Sr2Mn2SnO8 (space group No. 12) / r²SCAN / calculated band gap: 2.01 eV
MnZnGa4O8 (space group F-43m) / r2SCAN0 / calculated band gap: 4.01 eV
(110) Ba2SrIn surface (space group No. 82), 10.0 Å film / HSE / calculated band gap: 0.00 eV
(110) Pd2Au6Al surface (space group No. 12), 11.6 Å film / r²SCAN / calculated band gap: 0.00 eV
RhGeO4 (space group Cmmm) / PBEsol+DMFT / calculated band gap: 0.00 eV
YMn4Si2 (space group No. 65) / r2SCAN-L / calculated band gap: 0.00 eV
(100) Rb2CuTaS4 surface (space group No. 70), 5.5 Å film / HSE12s+SOC / calculated band gap: 1.15 eV
RhAsTe, (001) film, about 12 Å thick, with Sb for the outermost As / HISS / calculated band gap: 0.80 eV